Task: estimate the r²SCAN result for Hf5In3 [P63/mcm].
Answer: DOS within ~0.4 eV of EF 0.759 states/eV per atom

Q: What does r²SCAN give for a substitutional Al impurity at the Fe site (site 1 of 4) in Pt2CoFe9 [P4/mmm] (1 of 18 replaced)?
A: The DOS within ~0.4 eV of EF is 0.538 states/eV per atom, the spin polarization ratio near the Fermi energy is -48.62 %, the total spin magnetic moment of the cell is 53.52 μ_B and the largest on-site spin moment is 3.087 μ_B.

Task: estimate the HSE06+D3(BJ) result for Mo substituting for W (site 1 of 3) in TaW3Se7Te [P3m1] (8.33% Mo) (remark: doubtful: the cells may be in different spin or electronic states, so their differences needn't come from the stated change).
Answer: DOS within ~0.4 eV of EF 0.127 states/eV per atom

Q: What does HSE give for a neutral missing Sc atom (8-fold site) in InAgPd2Sc4 [R-3m] (32 atoms per supercell)?
A: The DOS within ~0.4 eV of EF is 0.510 states/eV per atom.

Task: estimate the r²SCAN result for a substitutional Nb impurity at the vanadium site (site 2 of 3) in V5Ba5O14 [P-3m1] (1 of 5 replaced) (remark: doubtful: the run may have ended in a false, metastable or unconverged electronic or spin state).
Answer: DOS within ~0.4 eV of EF 0.277 states/eV per atom and spin polarization ratio near the Fermi energy 91.15 %

Q: What does r²SCAN+SOC give for a substitutional W impurity at the Zr site in Pt3RhZr2Si4 [P-4m2] (1 of 8 replaced)?
A: The DOS within ~0.4 eV of EF is 0.300 states/eV per atom.

Q: What does r²SCAN give for Al2Pd6Pt3Ni5 [C2] (remark: doubtful)?
A: The DOS within ~0.4 eV of EF is 0.774 states/eV per atom and the mixing enthalpy with respect to I4/mmm Pt4Pd3Al and I4/mmm Ni4Pd3Al is -29.86 meV per atom.

Task: estimate the LDA result for a neutral missing Ni atom (4-fold site) in Ni5CuTe8 [I-4m2] (28 atoms per supercell).
Answer: DOS within ~0.4 eV of EF 0.630 states/eV per atom